Calculated properties

With a mean-field microkinetic model on RPBE//rev-vdW-DF2 (worse than guessing on published processes), we obtain for thermal ALD Mo on Mo(111), pulse sequence Mo(CO)6 → O3 → H2 (doses: 10 Pa for 2 s then 100 Pa for 10 s then 100 Pa for 10 s, with 5 s purges) (remark: this model missed its lab check; the model has no sink for the precursor's carbon, so any that stays limits growth; saturation is unsure, as dense layers rebuild the surface; unlimited, CVD-like growth from an endless supply of gas, with solid Mo2C favoured) a net areal density of Mo atoms added per cycle at 400 °C of 70000 atoms/nm².
With a mean-field microkinetic model on r2SCAN+rVV10//rev-vdW-DF2 (worse than guessing on published processes), we obtain for the thermal ALD cycle MoCl5 → purge → SiH4 → purge for Mo5Si3 on the Si-terminated (110) surface of Mo5Si3 (doses: 10 Pa for 2 s then 100 Pa for 10 s, with 5 s purges) (remark: this model missed its lab check; some by-products' volatility is assumed; no growth of Mo5Si3; that may be false, as this functional puts deposition too far uphill; the amount may depend on the film's assumed reach) a net areal density of Mo atoms added per cycle at 300 °C of 0.00 atoms/nm², a net areal density of Si atoms added per cycle at 300 °C of 0.00 atoms/nm², a net areal density of Mo atoms added per cycle at 400 °C of 0.00 atoms/nm² and a net areal density of Si atoms added per cycle at 400 °C of 0.00 atoms/nm².
With a mean-field microkinetic model on rev-vdW-DF2 (worse than guessing on published processes), we obtain for thermal ALD of MoSi2 on Si-terminated tetragonal MoSi2(112) from Mo(N(CH3)2)4, then SiH4, then H2 (doses: 10 Pa for 2 s then 100 Pa for 10 s then 100 Pa for 10 s, with 5 s purges) (remark: this model missed its lab check; growth from the precursor alone may be false; the model has no sink for the precursor's carbon, so any that stays limits growth; unlimited, CVD-like growth from an endless supply of gas, off the film's composition, with solid Mo2C favoured) a net areal density of Mo atoms added per cycle at 400 °C of 11000 atoms/nm².
With a mean-field microkinetic model on optB88-vdW//rev-vdW-DF2 (worse than guessing on published processes), we obtain for thermal MoCl5/NH3 ALD of Mo2N on β-Mo2N(001) with Mo/N termination (doses: 10 Pa for 2 s then 100 Pa for 10 s, with 5 s purges) (remark: this model missed its lab check; the model lacks some of a nitride's states, so a lack of growth may be false; saturation is unsure, as dense layers rebuild the surface; no growth of Mo2N, with solid MoCl3 favoured; that may be false, as this functional puts deposition too far uphill) a net areal density of Mo atoms added per cycle at 100 °C of 0.00 atoms/nm², a net areal density of N atoms added per cycle at 100 °C of 0.00 atoms/nm², a net areal density of Mo atoms added per cycle at 200 °C of 0.00 atoms/nm² and a net areal density of N atoms added per cycle at 200 °C of 0.00 atoms/nm².